{"compound": "free-standing (100)-cut slab of CaF₂-type CeO2 (Fm-3m) containing 6 cation planes", "system": "bare", "method": "r2SCAN on r2SCAN+rVV10 geometries", "remark": "not checked against measurements", "surface formation energy (mean of both faces) [J/m^2]": 1.7, "energy relative to the bulk cubic (fluorite, Fm-3m) phase [meV per cation]": 512.7, "absolute electrostatic potential energy difference between the vacuum regions on either side of the slab [eV]": 0.00}
{"compound": "dissociation of an isolated MnI(CO)4 molecule into Mn(CO)4 and I⁻ upon capture of a free electron", "method": "ωB97M-V//ωB97X-D3(BJ)", "remark": "not checked against measurements; a ground state's spin is unsure", "thermodynamic energy threshold E_thr at 0 K [eV]": -0.06}
{"compound": "polar orthorhombic (Pca21) HfO2 with Sc on 3.12% of the cation sites and Ta on 3.12% of the cation sites", "system": "stress-free, one quasi-random Hf30ScTaO64 cell", "method": "PBEsol", "average clamped static dielectric constant": 22.6, "static dielectric tensor component ε11 at fixed strain, with 1 along the long axis a": 20.2, "ε22(0), electronic plus ionic, at fixed strain": 25.1, "polar-axis (c) static dielectric constant, strain-clamped": 22.6}
{"compound": "initially bare Si0.5Ge0.5(100), with buckled dimers (p(2×2)), after adsorbing 4.9 Br per nm²", "system": "reaction 1/2 Br2(g) → Br(surface), 1.23 nm² cell", "method": "HSE06//r2SCAN+rVV10", "remark": "r2SCAN+rVV10 missed its lab check on metals; one random arrangement of the alloy", "average reaction energy from zero to this coverage [eV]": -2.01, "average ΔE of reaction over the coverage range from 3.3 per nm² to the present coverage [eV]": -1.89}
{"compound": "solid Cr(CH2SiMe3)4 (CH2SiMe3 has SMILES C[Si](C)(C)[CH2-])", "system": "molecular crystal, space group C2/c, 2 formula units per primitive cell, an ordered model of a disordered crystal", "method": "PBE0-D4//rev-vdW-DF2", "remark": "the same calculation in rev-vdW-DF2 missed its lab check on differences between like compounds", "electronic energy change on sublimation (no vibrational terms) [kJ mol⁻¹]": 94.5, "Δ_subH at 298 K (approximated by static Δ_subE − 2RT) [kJ mol⁻¹]": 89.6, "dispersion component (D4) of the static energy of sublimation [kJ mol⁻¹]": 138.7}
{"compound": "Mo(110) with 8.0 O/nm² on the terrace", "system": "etch step *MoO + *O → MoO2(g) (the Mo is an adatom, and takes O from the terrace), 1.12 nm² cell", "method": "RPBE//r2SCAN+rVV10", "remark": "not checked against measurements", "activation energy referenced to the starting configuration of the path [eV]": 0.55, "reverse activation energy from the adsorbed products [eV]": 0.20}
{"compound": "In2O3 in the amorphous state", "system": "O atom (bonded to 3 In at 2.09 to 2.21 Å), defect-free, quenched sample 3", "method": "HSE06 on r2SCAN geometries", "remark": "such values missed their lab check; a learned potential made the glass", "oxygen-17 quadrupolar coupling C_Q [MHz]": 6.71}
{"compound": "pair of neutral Ca and Os atoms in vacuum", "system": "lowest electronic state found, relative to the separate atoms", "method": "scalar-relativistic PBE0", "remark": "not checked against measurements; lacks spin-orbit coupling, which matters here", "interaction energy ΔE_int at 1.6 Å [eV]": 5.737, "interaction energy ΔE_int at 1.8 Å [eV]": 1.088, "interaction energy ΔE_int at 2 Å [eV]": -0.511, "interaction energy ΔE_int at 2.2 Å [eV]": -1.288}
{"compound": "SiO2 on polar-face Al0.25Ga0.75N", "system": "O atom (bonded to 1 Si at 1.64 Å and 2 Ga at 1.96 to 2.25 Å; 0.7 Å into the amorphous SiO2 from the interface at the metal face (0001) of Al0.25Ga0.75N) in a stack", "method": "r2SCAN ΔSCF on HSE06 geometries", "remark": "atoms' shifts narrowly missed their lab check; one small model of the interface", "O 1s binding energy shift relative to the average inside the amorphous SiO2 [eV]": -0.87}
{"compound": "amorphous Si3N4 with surface densities of 4.3 NH2 and 4.3 NH per nm²", "system": "reaction N-H* + MoCl5 → N-MoCl4* + HCl at a full inhibitor layer of benzenethiol (bound by PhSH + NH2* → C6H5S* + NH3; 3.4 per nm²), 1.16 nm² cell, gas at 10 Pa", "method": "transition-state theory on r2SCAN+rVV10", "remark": "not checked against measurements; its edge-sharing tetrahedra may be unusually reactive; one patch of a glass that a learned potential made; the slab has a lower form; with estimated vibrations", "log10(ν / s⁻¹) of the reaction out of the adsorbed state at 400 °C": 10.7, "log10 of the forward rate constant from the adsorbed state (s⁻¹) at 400 °C": -8.9}
{"compound": "α-cristobalite SiO2 (101) with silanol number αOH = 4.9 nm⁻² (single silanols)", "system": "C atom (in C9H23Al2O2; bonded to 3 H and C; one of 4 alike) of the adsorbed product of the step O-SiMe3* + [AlMe2(OiPr)]2 → O-Al2Me3(OiPr)2* + SiMe4 (earlier: SiMe3(NMe2) binds at O-H and loses NMe2 as HNMe2), coverage 0.61 per nm²", "method": "r2SCAN ΔSCF on r2SCAN+rVV10 geometries", "remark": "not checked against measurements; the product may have lower forms", "core-level C 1s binding-energy shift (relative to C bonded to 3 H and C in gaseous [AlMe2(OiPr)]2) [eV]": -0.31, "initial-state part of the C 1s shift (relative to C bonded to 3 H and C in gaseous [AlMe2(OiPr)]2) [eV]": 0.27, "final-state (screening) part of the C 1s shift (relative to C bonded to 3 H and C in gaseous [AlMe2(OiPr)]2) [eV]": -0.58}
{"compound": "a-InGaZnO (In:Ga:Zn = 1:2:1)", "system": "Zn atom (bonded to 4 O; 2.45 Å from the defect) at interstitial H (charge -1; as a hydroxyl; nearest metals Zn at 2.4 Å, Ga at 2.5 Å, Zn at 2.6 Å, Ga at 2.7 Å and Zn at 2.7 Å)", "method": "r²SCAN", "remark": "such values missed their lab check; a learned potential made the glass; it may ionize in a larger cell; metals trap two of the electrons, and in HSE06 such forms are almost never as stable as charge +1", "⁶⁷Zn quadrupolar coupling constant C_Q [MHz]": 16.9, "EFG asymmetry parameter η": 0.75}
{"compound": "Cu2O(100) with 5.6 bridging OH per nm² (a model of copper's native oxide)", "system": "reaction O-H* + Mo(NMe2)4 → O-Mo(NMe2)3* + HNMe2 (Mo(NMe2)4 = tetrakis(dimethylamido)molybdenum), 1.43 nm² cell, gas at 10 Pa", "method": "transition-state theory on rev-vdW-DF2//r2SCAN+rVV10", "remark": "this method missed its lab check on sticking probabilities", "base-10 logarithm of the per-site net rate in s⁻¹ at 150 °C, assuming no competing reactions": 1.7, "base-10 logarithm of the per-site net rate in s⁻¹ at 250 °C, assuming no competing reactions": 0.7, "base-10 logarithm of the per-site net rate in s⁻¹ at 350 °C, assuming no competing reactions": 0.0, "base-10 logarithm of the per-site net rate in s⁻¹ at 450 °C, assuming no competing reactions": -0.4}
{"compound": "clean Co(0001) surface", "system": "surface Co atom (bonded to 9 Co, and to F of the adsorbate; 0.1 Å above the adsorbate-free surface's top heavy atom; one of 3 alike) beside intact adsorbed MoF6, coverage 1.19 per nm²", "method": "RPBE ΔSCF on r2SCAN+rVV10 geometries", "remark": "its lab check passed, but had no case like this; its calibration, in a metal, may not carry over; at best metastable, as a reacted form is lower; about the mean of a spin-split line", "Co 2p3/2 core-level binding energy (CLBE, Fermi-level reference, aligned to one measured peak) [eV]": 778.12}
{"compound": "the gas-phase reaction NbCl3 → NbCl2 + Cl", "method": "a collision-limit estimate on CCSD(T)//PBE0-D3(BJ)", "remark": "not checked against measurements", "upper limit of log10 k∞ (k∞ in s⁻¹) at 200 °C": -29.0, "upper limit of log10 k∞ (k∞ in s⁻¹) at 300 °C": -21.2, "upper limit of log10 k∞ (k∞ in s⁻¹) at 400 °C": -15.6}
{"compound": "SiO2 on a 4H-SiC(1-100) substrate", "system": "C dangling bond (backed by three Si) (charge -1; 1.2 Å into the 4H-SiC from the interface; nearest its centre are C at 0.0 Å, Si at 1.8 Å and Si at 1.8 Å) in a stack", "method": "PBEsol on HSE06 geometries", "remark": "atoms' shifts narrowly missed their lab check; one small model of the interface", "defect-induced Si 2p XPS binding energy shift in the initial-state approximation, averaged over 2 atoms located 3.4 Å from the center of the defect [eV]": -0.55}